DFT results

Q: What does r2SCAN give for a neutral Rh vacancy (VRh) (site 4 of 4) in intermetallic Sc₂TaRh₉ [P4/mmm, No. 123] (48-atom cell, from the pure elements)?
A: The energy of formation is 2.52 eV.